crystal & space group & method & heat of formation [eV atom⁻¹] & experiment \\
\hline
Fe5Pd & Cmmm & DFT-r2SCAN & 0.0 & - \\
gamma-Ca2SiO4 & Pnma & DFT-r2SCAN & -3.3 & formation enthalpy = -539 kcal/mol, or -3.339 eV/atom (γ, single crystal, 298 K) \\